First-principles data

formula & space group & system & theory & remark & result \\
\hline
a-InGaZnO (In:Ga:Zn = 5:1:6) & - & Zn atom (bonded to 5 O; 3.76 Å from the defect) at interstitial H (charge -1; as a hydroxyl; nearest metals Zn at 2.1 Å, In at 2.4 Å, Zn at 2.5 Å, Zn at 2.6 Å and Zn at 2.9 Å) & DFT-r2SCAN & not checked against measurements; a learned potential made the glass; the structure isn't a minimum in HSE06; it may ionize in a larger cell; metals trap two of the electrons, and in HSE06 such forms are almost never as stable as charge +1; includes a lasting rearrangement of the glass; without the cell's charged background, about 0.2 eV higher per unit of positive charge; with the core hole its sign may differ & initial-state Zn 1s binding-energy shift (relative to its element's mean in the defect-free film) 0.11 eV; initial-state Zn 1s binding-energy shift (relative to the same atom without the defect) 0.29 eV \\
bare Si(100), with buckled dimers (p(2×2)) & - & recoil ejection of Si from the surface, kick 50° from the outward normal at a random open azimuth to the Si atom, which has 3 Si-Si bonds to the surface and is outermost, 1.18 nm² cell at 0 K, one trajectory after a recoil of 14.27 eV & r2SCAN molecular dynamics & - & force pulling the Si back (at 8.31 fs) 1.24 eV/Å; force pulling the Si back (at 17.1 fs) 2.16 eV/Å; force pulling the Si back (at 26.47 fs) 2.29 eV/Å; force pulling the Si back (at 37.39 fs) 1.88 eV/Å; force pulling the Si back (at 50.84 fs) 1.73 eV/Å; force pulling the Si back (at 69.37 fs) 1.62 eV/Å \\
Ru & P6$_3$/mmc & freestanding 0.7 nm thick membrane with (10$\bar{1}$0) surface orientation, made, ordered nitrogen adlayer of 8.7 atoms per nm² on top of a slab of 6 atomic layers, each face cut at a plane of ruthenium 0.78 Å above the next plane & PBEsol on rescaled r2SCAN geometries & this method missed its lab check on elements' work functions & work function (mean of the top and bottom faces) 5.28 eV \\
amorphous SiO$_2$ with 4.1×10¹⁴ OH/cm² & - & reaction [C2H2N3]* + Mo(CO)6 → [C2H2N3]Mo(CO)5* + CO at a full inhibitor layer of 1,2,4-triazole (bound by triazole + OH* → C2H2N3* + H2O; 3.4 per nm²), surface cell area 1.45 nm², p = 10 Pa & transition-state theory on optB88-vdW//r2SCAN+rVV10 & not checked against measurements; an unconfirmed saddle; one patch of a glass that a learned potential made; the slab has a lower form; with estimated vibrations & Arrhenius activation energy of the reaction from the adsorbed state (250 °C) 1.38 eV; log10 of the rate constant of the reaction from the adsorbed state in s⁻¹ (250 °C) -0.3; log10 of the reverse rate constant in s⁻¹ (250 °C) 4.6; log10 of the reaction probability per collision (250 °C) -10.6 \\